Computed values

With rev-vdW-DF2, we obtain for CH3Cl(ads) on TaSi2(10-12) with Si termination (remark: this method missed its lab check on binding energies) a harmonic free energy of adsorption at 10 Pa (200 °C) of 0.77 eV, a harmonic free energy of adsorption at 10 Pa (300 °C) of 0.99 eV and a harmonic free energy of adsorption at 10 Pa (400 °C) of 1.21 eV.
With r2SCAN on HSE06 geometries, we obtain for a substitutional nitrogen impurity at the oxygen site (NO) in anatase titanium dioxide [I4_1/amd] (charge 0, spin 1/2, about C2v symmetry, nucleus: O with 3 Ti at 1.92 to 2.00 Å, 2.52 Å from the atom with the most spin, mean of 2 alike) (remark: this charge is never the stable one) a quadrupole coupling eQVzz/h of ¹⁷O of -0.97 MHz and a net spin on the atom (in its Voronoi cell) of 0.016 electrons.
With PBE0-D3(BJ) on r2SCAN+rVV10 geometries, we obtain for the reaction Si-O + HF → Si-F + H-O of one molecule with one Si-O bond in a-SiO2 (averaged over 3 representative bonds) (remark: the same calculation in r2SCAN+rVV10 missed its lab check on reaction energies; a learned potential made the glass) a reaction energy (from the free gas and the empty glass, negative if favourable) of 0.40 eV.
Calculations on B in place of one Ru atom 4.6 Å below the Ru(10-10) surface with r2SCAN+rVV10 on rescaled rev-vdW-DF2 geometries (remark: the same calculation in rev-vdW-DF2 missed its lab check on pure metals) yield a substitution energy (B taken from gaseous BH3 minus 3/2 H2, Ru returned to solid Ru) of 1.05 eV.
Calculations on an O atom (bonded to 4 In; 3.46 Å from the defect) at an O vacancy (charge 0; the missing O was bonded to 1 In and 2 Zn; nearest metals In at 1.7 Å, Zn at 1.7 Å, Zn at 2.9 Å, Ga at 3.1 Å and Ga at 3.3 Å) in low-density amorphous structure of InGaZnO4 at 5.24 grams per cubic centimetre with HSE06 on r2SCAN geometries (remark: such values missed their lab check; a learned potential made the glass) yield a quadrupole coupling C_Q of ¹⁷O of 1.88 MHz.
With r2SCAN+rVV10, we obtain for polar Pca2₁ ZrO2 containing Nd on 6.25% of cation sites together with compensating O-site vacancies on 1.56% of O sites (zero external stress, one Zr30Nd2O63 SQS supercell, one domain, index 1 for the long axis and 3 for the polar axis, pointing along P relative to fluorite) a clamped-ion piezoelectric constant e33 of 0.61 C/m², an internal-strain part of the piezoelectric constant e33 of -2.34 C/m² and a clamped-ion elastic constant C33 of 411 GPa.
Calculations on the pre-reaction complex of the gas-phase insertion ZnCl2 + SiF2 → Zn(SiClF2)Cl (multiplicity: singlet) with r2SCAN-D4//ωB97X-D3(BJ) (remark: not checked against measurements) yield an enthalpy at 298 K relative to the separated reactants of -44.0 kJ/mol.
Calculations on Ni(111) (FM state) with Ge on one Ni site 2.0 Å deep with RPBE on rescaled rev-vdW-DF2 geometries (remark: the same calculation in rev-vdW-DF2 missed its lab check on pure metals) yield a substitution energy (Ge taken from solid Ge, Ni returned to ferromagnetic solid Ni) of -0.74 eV and a segregation energy (from the like site 4.0 Å deep, negative if this site is favored) of -0.01 eV.
With GGA-PBEsol, we obtain for a 6-atom Cu cluster on bare Si0.5Ge0.5(100), with buckled dimers (p(2×2)) (best structure from the search, no reaction with the substrate) (remark: the same calculation in r2SCAN+rVV10 missed its lab check; an atom lies within the surface; rests on an intact structure that is metastable against reacting with the surface) an energy to detach one atom as an isolated adatom of 0.78 eV.
With r2SCAN+rVV10, we obtain for the ligand transfer F* + GaCl3 → Cl* + GaFCl2, which hands Cl to a top Ga atom (originally bonded to 3 F and 2 O) on fluorinated β-Ga2O3(010), θ(F) = 11.6 nm⁻² (periodic surface cell, 1.37 nm² in area) (remark: the ligand ends on another atom; the surface is metastable, as it has a lower form) a zero-point correction to the reaction energy (from the separated reactants to the separated products) of 0.00 eV.
Calculations on a Zn atom (neighbours O at 1.85, 1.88 and 1.93 Å; nearest metal Zn at 2.81 Å; 2.71 Å from the defect) at interstitial H (charge +1; as a hydroxyl; nearest metals Ga at 2.4 Å, Zn at 2.6 Å, Zn at 2.7 Å, Zn at 2.8 Å and Ga at 3.2 Å) in amorphous In-Ga-Zn oxide (In:Ga:Zn = 1:3:6) with LAK on r2SCAN geometries (remark: such values missed their lab check; a learned potential made the glass) yield a quadrupole coupling C_Q of ⁶⁷Zn of 56.0 MHz and a field-gradient asymmetry η of 0.27.
With PBEsol on rescaled r2SCAN geometries, we obtain for a free-standing (110) nanofilm (thickness 0.68 nm) of iridium [Fm-3m] (slab of 5 atomic layers, ordered Cl adlayer (9.5 atoms/nm²) on the top surface) (remark: functionals differ widely on its moments) a density of states at the Fermi level (per atom of the conductor) of 1.54 states/(eV atom).
With ωB97M-V/C-PCM//B3LYP-D4, we obtain for Si–H bond oxidation by peracetic acid (PAA) in water for the SiH(GeH3)F-H cluster model of SiGe (explicit solvation by 3 extra waters, 1 molar etchant, oxidation in more than one elementary step) (remark: this method missed its lab check) a Gibbs energy of the reactant complex relative to the separated reactants (25 °C) of 27.4 kJ/mol, a Gibbs energy of the first transition state relative to the separated reactants (Si-O forms and H transfer, 25 °C) of 45.6 kJ/mol, a Gibbs energy of the intermediate relative to the separated reactants (adduct, 25 °C) of 50.8 kJ/mol, a Gibbs energy of the second transition state relative to the separated reactants (H-O forms, Si-H breaks, O-O breaks and H transfer, 25 °C) of 97.1 kJ/mol and a Gibbs energy of the product complex relative to the separated reactants (25 °C) of -421.5 kJ/mol.
Calculations on gaseous TiHCl (name: chlorohydridotitanium) with ωB97M-V//ωB97X-D3(BJ) yield a Ti 3d share of the orbital emptied by vertical ionization of 58 %, a Ti 4s share of the orbital emptied by vertical ionization of 33 %, a share of the orbital emptied by vertical ionization that lies outside the free atoms' occupied shells of 4 % and a root-mean-square radius of the orbital emptied by vertical ionization of 1.4 Å.
Calculations on the second intermediate (Int2) for HF2⁻ attack on Ge(SiH3)(OH)2-SiH3 (a cluster representing SiGe) leading to Ge–Si bond rupture in water (1 further explicit water, etchant at 1 mol/L, associative path; at this point: with the bond broken and a new group on the center) with ωB97M-V/SMD//B3LYP-D4 yield an intrinsic atomic orbital charge on the central Ge of 1.36 e, an intrinsic atomic orbital charge on the leaving Si of -0.23 e and a Ge-F Wiberg bond order (new bond) of 0.58.
With r2SCAN+rVV10 on rescaled rev-vdW-DF2 geometries, we obtain for subsurface H_i in PtSi(011) (Si termination) (axes b < a < c, 1.3 H atoms/nm², most stable site 2.37 to 4.73 Å deep) (remark: the same calculation in rev-vdW-DF2 missed its lab check on pure metals) an absorption energy (H taken from gaseous ½ H2, negative if exothermic) of 1.45 eV.
Calculations on a lone N ad-atom directly on ZrN(100), with no layer in between with r2SCAN+rVV10 (remark: this method missed its lab check on barriers; the program warned about an electronic state) yield a hopping diffusion barrier in the easiest direction of 0.678 eV.
With rev-vdW-DF2, we obtain for the RhCl(CO)2* + H* → Rh(CO)2* + HCl* step on the (110) surface of RhAl with mixed Al/Rh termination (remark: this method puts whole depositions too far uphill) a reaction energy (each species adsorbed separately) of 0.78 eV.
Calculations on one Ne atom in amorphous SiBCN with 8% H (modelled as Si28B24N54C8H10) (at one cell's bottleneck, in a ring of 3 Si, 4 B, 1 C and 6 N atoms, centred 1.41 Å from the nearest atom of the undisturbed glass, closest contact Ne to H 1.88 Å) with r2SCAN on r2SCAN+rVV10 geometries (remark: not checked against measurements; the glass is a bond-switching model) yield a barrier to permeation (highest point of the easiest path through the glass, relative to the free gas) of 0.89 eV and a barrier to diffusion (highest point of the easiest path through the glass, relative to the lowest site) of 0.95 eV.
Calculations on a Zn atom (bonded to 4 O at 1.92 to 2.04 Å) in a-In–Ga–Zn–O with cation ratio In:Ga:Zn = 2:1:1 (sample 4, generated by quenching, no defect introduced) with LAK on r2SCAN geometries (remark: such values missed their lab check; a learned potential made the glass) yield a quadrupole coupling C_Q of ⁶⁷Zn of -19.5 MHz.
With r2SCAN+rVV10, we obtain for perovskite SrTiO3 with 1 Zn and 2 Nb both substituting for Ti per 4 formula units (most favorable arrangement found, P1 symmetry, no external stress) (remark: not checked against measurements) a share of O in the valence band edge of 0.71, a share of Zn in the valence band edge of 0.25, a share of Ti in the conduction band edge of 0.52, a share of Nb in the conduction band edge of 0.36 and a share of O in the conduction band edge of 0.10.
With LAK on r2SCAN geometries, we obtain for an In atom (bonded to 5 O; 4.00 Å from the defect) at an O vacancy (charge 0; the missing O was bonded to 1 In, 1 Ga and 2 Zn; nearest metals Ga at 1.7 Å, Zn at 1.9 Å, Zn at 2.0 Å, In at 2.9 Å and Ga at 3.2 Å) in a-In–Ga–Zn–O with cation ratio In:Ga:Zn = 4:2:3 (remark: such values missed their lab check, which had only other elements; a learned potential made the glass) a quadrupole coupling C_Q of ¹¹⁵In of -188 MHz.
With ωB97M-V//ωB97X-D3(BJ), we obtain for anion dissociation (TaH2Cl⁻ → TaH2⁻ + Cl, gas phase) (remark: not checked against measurements; a ground state's spin is unsure) a dissociation energy at 0 K of 5.39 eV.
With r2SCAN+rVV10//rev-vdW-DF2, we obtain for Ti(C2H4)Br3 adsorbed on Al-terminated γ-TiAl(110) (remark: the same calculation in rev-vdW-DF2 missed its lab check; the slab's lower magnetic state isn't used) a formation energy (against Ti(s), HBr(g), CH4(g) and H2(g)) of -4.18 eV.
Calculations on Cu on Al's site at the intrinsic stacking fault on (111) in Al [Fm-3m] with r2SCAN (VASP) yield a relaxation volume (far from the fault) of -5.2 Å³.
Calculations on aqueous [Co(C3H4N2)2(H2O)4]²⁺ (octahedral, quartet, ligand bound by 2 ring N, protonated at ring N ×2; ligand, in any protonation state: pyrazole) with B3LYP-D4/C-PCM with no outer waters yield a O-H bond length of the most positive H of 0.971 Å, a zero-point energy of 640.9 kJ/mol and a coordination number of Co of 6.
Calculations on interfacial Sn at coincident Mo(001)/TiN(001) (solute coverage 1 atom per 0.79 nm², 8:9 coincidence cell, 45° rotation, TiN strained -0.7% and -0.7%) with RPBE (remark: not checked against measurements; an idealized interface, with no sites tried inside the TiN) yield a segregation energy from a substitutional site in bulk Mo (negative if bound) (most stable site) of -1.21 eV.
With rev-vdW-DF2 on r2SCAN+rVV10 geometries, we obtain for one Pb atom on free-standing monolayer h-BN with a six-atom hole (one ring) whose 6 rim atoms each carry one H (remark: not checked against measurements; assumes that the spin changes freely) a barrier to pass through the sheet from where it lands of 1.09 eV.
Calculations on a substitutional arsenic impurity at the oxygen site (AsO) in m-hafnium oxide (3-fold Hf-coordinated O site, mean distance 2.08 Å, total magnetic moment 0 μB for q = +1 and 1 μB for q = 0) with HSE06 hybrid DFT (remark: it has rearranged away from the named sites; one charge is never the lowest (negative U); the host also self-traps holes; such barriers missed their lab check, and real ones can be far lower) yield a classical capture barrier from the configuration-coordinate curves (hole capture at charge 0) of 1.61 eV and a Marcus capture barrier (hole capture at charge 0) of 0.53 eV.
Calculations on the reaction CNH* → CN* + H* on Al/Ni-terminated NiAl(110) precovered with 6.4 CN per nm² (slab area 0.94 × 10⁻¹⁴ cm² per cell) with harmonic transition-state theory on r2SCAN+rVV10//rev-vdW-DF2 (remark: the same calculation in rev-vdW-DF2 missed its lab check on clean surfaces' barriers; the layer rearranges into a higher form than its reference, and a lower one may exist) yield a log10 of the forward rate constant in s⁻¹ (200 °C) of -2.8, a log10 of the forward rate constant in s⁻¹ (300 °C) of -0.1, a log10 of the forward rate constant in s⁻¹ (400 °C) of 1.8 and a log10 of the backward rate constant in s⁻¹ (300 °C, per site at unit coverages) of 2.6.
With a collision-limit estimate on ωB97M(2)//PBE0-D3(BJ), we obtain for the gas-phase reaction [Ag(OH)]2 → 2 Ag(OH) (remark: not checked against measurements) a log10 of an upper bound on the high-pressure rate constant in s⁻¹ (200 °C) of -2.1, a log10 of an upper bound on the high-pressure rate constant in s⁻¹ (300 °C) of 1.3 and a log10 of an upper bound on the high-pressure rate constant in s⁻¹ (400 °C) of 3.6.
Calculations on the aluminum interstitial (Al_i) in hexagonal gallium nitride (+3 charge state, 1 × 10²⁰ defects per cm³, excluding scattering by free carriers, isotropic average) with r2SCAN + T-matrix and Boltzmann transport (remark: this method missed its lab check on dopants that give free carriers; the defect's scattering is probably a little low) yield a reduction of the lattice thermal conductivity at 300 K of 68 % and an added thermal resistivity at 300 K of 8.9 m K/kW.